LAK + Landauer transport predicts that the Σ9(221)[1-10] STGB in CsCl-type RuAl with Ru substituted for Al (solute coverage 3.75 atoms/nm²) (remark: the same calculation in r2SCAN missed its lab check on pure metals' clean boundaries; may not be converged) has a specific resistance added to the clean boundary's of 0.65 fΩ m², a specific resistance of 1.55 fΩ m², a mean electron reflection probability of 68.1 % and a Landauer conductance per area of 0.4392 ×10¹⁵ S/m².
r2SCAN + Landauer transport gives S at the Σ11 STGB (boundary plane (113), tilt axis [1-10]) in fcc Rh (interstitial segregant, 2.78 atoms/nm² of boundary) (remark: this method missed its lab check on pure metals' clean boundaries; may not be converged) a specific resistance added to the clean boundary's of 0.12 fΩ m², a specific resistance of 0.314 fΩ m², a mean electron reflection probability of 42.5 % and a Landauer conductance per area of 1.356 ×10¹⁵ S/m².
PBEsol + Landauer transport gives the P-substituted (112)[1-10] STGB (Mo site) of C11b MoSi2 (solute coverage 4.89 atoms/nm²) (remark: the same calculation in r2SCAN missed its lab check on pure metals' clean boundaries; may not be converged; sensitive to the cell, as the crystal has few channels) a specific resistance added to the clean boundary's of 7.6 fΩ m², a specific resistance of 21.3 fΩ m², a mean electron reflection probability of 75.5 % and a Landauer conductance per area of 0.03538 ×10¹⁵ S/m².
LAK + Landauer transport predicts that O_i at the asymmetric 86° GB (8 -9 1 5)/(4 -3 -1 -15), hcp Ru (rank 105 among 143 sites, lowest MLIP energy first, solute density 0.97 nm⁻²) (remark: the same calculation in r2SCAN missed its lab check on pure metals' clean boundaries) has a specific resistance added to the clean boundary's of 0.050 fΩ m², a specific resistance of 0.872 fΩ m², a mean electron reflection probability (incident from the (8 -9 1 5) grain) of 56.0 %, a mean electron reflection probability (incident from the (4 -3 -1 -15) grain) of 61.8 % and a Landauer conductance per area of 0.6757 ×10¹⁵ S/m².
r2SCAN + Landauer transport gives C_i in the asymmetric Σ23 (40.5°) (5 -14 3)/(-5 -13 6) GB, bcc Mo (rank 61 among 82 sites, lowest MLIP energy first, solute density 0.66 nm⁻²) (remark: this method missed its lab check on pure metals' clean boundaries) a specific resistance added to the clean boundary's of 0.046 fΩ m², a specific resistance of 0.974 fΩ m², a mean electron reflection probability (incident from the (5 -14 3) grain) of 54.6 %, a mean electron reflection probability (incident from the (-5 -13 6) grain) of 53.9 % and a Landauer conductance per area of 0.5571 ×10¹⁵ S/m².
PBEsol + Landauer transport predicts that the C interstitial at the (110) twin boundary of MnP-type NiSi (solute coverage 1.47 atoms/nm²) (remark: the same calculation in r2SCAN missed its lab check on pure metals' clean boundaries) has a specific resistance added to the clean boundary's of 0.45 fΩ m², a specific resistance of 1.59 fΩ m², a mean electron reflection probability of 49.6 % and a Landauer conductance per area of 0.3112 ×10¹⁵ S/m².
PBEsol + Landauer transport gives the interstitially H-doped (101)[010] STGB in theta-phase CuAl2 (solute coverage 4.34 atoms/nm²) (remark: the same calculation in r2SCAN missed its lab check on pure metals' clean boundaries; a lower structure of the clean boundary exists) a specific resistance added to the clean boundary's of 0.257 fΩ m², a specific resistance of 0.896 fΩ m², a mean electron reflection probability of 47.5 % and a Landauer conductance per area of 0.5308 ×10¹⁵ S/m².
r2SCAN + Landauer transport gives Mg substituting for Ni at the Σ3 (112)[1-10] symmetric tilt grain boundary in CsCl-type NiAl (solute coverage 2.49 atoms/nm²) (remark: this method missed its lab check on pure metals' clean boundaries; may not be converged) a specific resistance added to the clean boundary's of 0.068 fΩ m², a specific resistance of 0.359 fΩ m², a mean electron reflection probability of 27.3 % and a Landauer conductance per area of 0.7613 ×10¹⁵ S/m².
LAK + Landauer transport gives S at the Σ5 (210)[001] symmetric tilt grain boundary in fcc Ir (substitutional solute on the Ir site, 1.21 atoms nm⁻²) (remark: the same calculation in r2SCAN missed its lab check on pure metals' clean boundaries; may not be converged) a specific resistance added to the clean boundary's of 0.104 fΩ m², a specific resistance of 0.589 fΩ m², a mean electron reflection probability of 54.3 % and a Landauer conductance per area of 0.9223 ×10¹⁵ S/m².
PBEsol + Landauer transport gives interstitial C at an asymmetric Σ75 (3 -4 0)/(2 -11 10) GB in fcc Cu, 52.2° (rank 37 among 70 sites, lowest MLIP energy first, solute density 1.04 nm⁻²) (remark: the same calculation in r2SCAN missed its lab check on pure metals' clean boundaries; may depend on the cell's size) a specific resistance added to the clean boundary's of 0.080 fΩ m², a specific resistance of 0.275 fΩ m², a mean electron reflection probability of 24.3 % and a Landauer conductance per area of 0.8848 ×10¹⁵ S/m².
PBEsol + Landauer transport predicts that F at the asymmetric 35.4° grain boundary (1 -4 1)/(-11 -4 5) (Σ27) in L12 Al3Sc (lowest arrangement found, 1.88 solute atoms per nm²) (remark: the same calculation in r2SCAN missed its lab check on pure metals' clean boundaries; the solute changed the boundary's structure) has a specific resistance added to the clean boundary's of 0.187 fΩ m², a specific resistance of 1.93 fΩ m², a mean electron reflection probability (incident from the (1 -4 1) grain) of 53.0 %, a mean electron reflection probability (incident from the (-11 -4 5) grain) of 52.1 % and a Landauer conductance per area of 0.2722 ×10¹⁵ S/m².